Compound; Symmetry; Case; Theory; Result
Al₂In₂PAs₃; P4̄m2; +1% (110) biaxial strain; r²SCAN; softest optical mode frequency at q = 0 (negative if unstable) 59.33 cm⁻¹
PtKRbH₂; R3m; -; r²SCAN+rVV10; cell volume per atom 26.1 Å³/atom